Computed values

Lu1 O4 Sb1 [#13]
functional: HSE06
electron band mass: 0.39 m_0

Li3TaSe4 [P-43m]
functional: PBEsol
remark: doubtful
electron band mass: 1.57 m_0

InGa2Al2P5 [Cm]
functional: PBEsol
remark: doubtful
electron band mass: 0.36 m_0

As2 Bi4 Se3 [#164]
functional: r²SCAN
electron band mass: 0.11 m_0

Br5 Ni1 Rb2 [#107]
functional: HSE06
electron band mass: 1.72 m_0

Al7 As4 Sb3 [#160]
functional: M11-L
electron band mass: 0.18 m_0

Al1 N6 Sc5 [#10]
functional: optPBE-vdW
remark: doubtful: the gap is so narrow that the bands may be inverted
electron band mass: 0.23 m_0

Al1 Ga1 Mg1 S3 Te1 [#1]
functional: r²SCAN
electron band mass: 0.32 m_0

Hg2 Pb1 S1 Se1 Te1 [#4]
functional: r²SCAN
electron band mass: 0.34 m_0

K2YTlI6 [R3]
functional: r²SCAN
electron band mass: 0.88 m_0

O6 Pb1 Te1 Ti1 [#149]
functional: r²SCAN
electron band mass: 0.80 m_0

Al1 Cd1 Cr1 F6 [#149]
functional: r2SCAN+rVV10
remark: doubtful: it relaxed to a cell whose proportions differ from the given one's by over 8%
electron band mass: 1.49 m_0

SrCa2O3 [P-3m1]
functional: LDA
electron band mass: 0.52 m_0

As3 Mg2 P1 Pb1 Si1 [#1]
functional: r²SCAN
electron band mass: 0.34 m_0

Ni5 O16 V4 Zn1 [#12]
functional: PBEsol
remark: doubtful
electron band mass: 4.11 m_0

As2 S3 Se1 Sr1 [#1]
functional: MS-PBEl
electron band mass: 0.45 m_0